Calculated properties

Cd5O4(OH)2 (space group P-3m1) by r2SCAN+rVV10 -> hull distance 19 meV/atom, cohesive energy 3.43 eV atom⁻¹, theoretical density 7.17 g cm⁻³
MgIn (space group I41/amd, No. 141) by DFT-r2SCAN -> reflectivity (450 nm) 87 %, reflectivity (550 nm) 86 %, reflectivity (633 nm) 85 %, reflectivity (650 nm) 84 %